Calculated properties

We ran r2SCAN meta-GGA on C14 Laves phase TbTc2 and found that its interband ε2 (3 eV) is 18 and its interband ε2 (5 eV) is 7.8.
We ran r2SCAN meta-GGA on Ba2GaSn3 (space group Cm, No. 8) and found that its interband ε2 (3 eV) is 16 and its interband ε2 (5 eV) is 7.1.
We ran r2SCAN meta-GGA on Ca2Pd5Cu5 (space group Pmmm) and found that its interband ε2 (3 eV) is 10 and its interband ε2 (5 eV) is 4.9.
We ran r2SCAN meta-GGA on La2H5 (space group I4_1/amd, No. 141) and found that its interband ε2 (0.5 eV) is 9.3, its interband ε2 (0.75 eV) is 1.1, its interband ε2 (1 eV) is 4.1, its interband ε2 (1.25 eV) is 5.8, its interband ε2 (1.5 eV) is 7.6 and its interband ε2 (2 eV) is 3.0.
When Ca2Pt3AgAl4 (space group P-4m2) is calculated with r2SCAN meta-GGA, the interband ε2 (3 eV) is 4.8 and the interband ε2 (5 eV) is 6.3.
We ran r2SCAN meta-GGA on LaMg8Cu4 (space group I4/mmm, No. 139) and found that its interband ε2 (0.5 eV) is 151, its interband ε2 (0.75 eV) is 70, its interband ε2 (1 eV) is 41, its interband ε2 (1.25 eV) is 25, its interband ε2 (1.5 eV) is 21 and its interband ε2 (2 eV) is 18.
We ran r2SCAN meta-GGA on Ti4GeSiN2 (space group P-6m2, No. 187) and found that its interband ε2 (0.5 eV) is 37, its interband ε2 (0.75 eV) is 37, its interband ε2 (1 eV) is 41, its interband ε2 (1.25 eV) is 30, its interband ε2 (1.5 eV) is 17 and its interband ε2 (2 eV) is 21.
We ran r2SCAN meta-GGA on YCuZn (space group Pnma, No. 62) and found that its interband ε2 (3 eV) is 7.5 and its interband ε2 (5 eV) is 5.2.
When LaRhSi2 (space group Cmcm, No. 63) is calculated with r2SCAN meta-GGA, the interband ε2 (0.5 eV) is 47, the interband ε2 (0.75 eV) is 29, the interband ε2 (1 eV) is 22, the interband ε2 (1.25 eV) is 15, the interband ε2 (1.5 eV) is 13 and the interband ε2 (2 eV) is 15.
When Mg2Al3Ge (space group R-3m) is calculated with r2SCAN meta-GGA, the interband ε2 (3 eV) is 13 and the interband ε2 (5 eV) is 2.6.
We ran r2SCAN meta-GGA on Ca2Cu3AuSn4 (space group P-4m2, No. 115) and found that its interband ε2 (0.5 eV) is 50, its interband ε2 (0.75 eV) is 35, its interband ε2 (1 eV) is 20, its interband ε2 (1.25 eV) is 24, its interband ε2 (1.5 eV) is 17 and its interband ε2 (2 eV) is 8.8.
We ran r2SCAN meta-GGA on MnCo5 (space group P4/mmm, No. 123) and found that its interband ε2 (0.5 eV) is 66, its interband ε2 (0.75 eV) is 36, its interband ε2 (1 eV) is 23, its interband ε2 (1.25 eV) is 18, its interband ε2 (1.5 eV) is 19 and its interband ε2 (2 eV) is 18.
We ran r2SCAN meta-GGA on SrY3Al8 (space group R3m, No. 160) and found that its interband ε2 (3 eV) is 14 and its interband ε2 (5 eV) is 6.5.
When LiSr2Ge3 (space group Fmmm, No. 69) is calculated with r2SCAN meta-GGA, the interband ε2 (0.5 eV) is 9.2, the interband ε2 (0.75 eV) is 12, the interband ε2 (1 eV) is 12, the interband ε2 (1.25 eV) is 10, the interband ε2 (1.5 eV) is 8.0 and the interband ε2 (2 eV) is 11.
When Ti3Rh2Cu (space group Cmmm, No. 65) is calculated with r2SCAN meta-GGA, the interband ε2 (0.5 eV) is 69, the interband ε2 (0.75 eV) is 65, the interband ε2 (1 eV) is 48, the interband ε2 (1.25 eV) is 36, the interband ε2 (1.5 eV) is 21 and the interband ε2 (2 eV) is 11.
We ran r2SCAN meta-GGA on Au6ZnAl2 (space group Fmmm) and found that its interband ε2 (0.5 eV) is 29, its interband ε2 (0.75 eV) is 38, its interband ε2 (1 eV) is 32, its interband ε2 (1.25 eV) is 25, its interband ε2 (1.5 eV) is 21 and its interband ε2 (2 eV) is 12.
When La3Cd2As6 (space group C2/m, No. 12) is calculated with r2SCAN meta-GGA, the interband ε2 (3 eV) is 14 and the interband ε2 (5 eV) is 9.3.
When WNiRhIr (space group I-4m2, No. 119) is calculated with r2SCAN meta-GGA, the interband ε2 (3 eV) is 40 and the interband ε2 (5 eV) is 8.7.
When Pd6Ag5Bi (space group Immm, No. 71) is calculated with r2SCAN meta-GGA, the interband ε2 (0.5 eV) is 83, the interband ε2 (0.75 eV) is 53, the interband ε2 (1 eV) is 32, the interband ε2 (1.25 eV) is 27, the interband ε2 (1.5 eV) is 22 and the interband ε2 (2 eV) is 17.
We ran r²SCAN+rVV10 on SrCuSn2Se4 (space group Cmcm, No. 63) and found that its interband ε2 (3 eV) is 19 and its interband ε2 (5 eV) is 9.6.
We ran r2SCAN meta-GGA on CoRu2Ga3 (space group P4/mmm, No. 123) and found that its interband ε2 (3 eV) is 12 and its interband ε2 (5 eV) is 6.4.
When Ca2Rh3PdSn4 (space group P-4m2, No. 115) is calculated with r2SCAN meta-GGA, the interband ε2 (3 eV) is 6.7 and the interband ε2 (5 eV) is 6.1.
We ran r2SCAN meta-GGA on BaPt2In (space group R-3m, No. 166) and found that its interband ε2 (3 eV) is 8.6 and its interband ε2 (5 eV) is 4.4.
We ran r2SCAN meta-GGA on Co3Ge (space group Pm-3m) and found that its interband ε2 (3 eV) is 9.7 and its interband ε2 (5 eV) is 11.